DFT results

Ga1 In2 P3 in I-4m2, under 1 GPa / PBEsol0 / theoretical smallest direct gap 2.237 eV
Dy1 Mn2 O6 in P-31m / SevenNet-0 (machine-learned potential) (remark: not the ground state) / lowest optical phonon at the zone centre (negative if imaginary) 120.1 cm⁻¹